crystal & symmetry & functional & states at the Fermi level [per eV per atom] \\
\hline
LaAgAuGe2 & I-4m2 & r2SCAN & 0.26 \\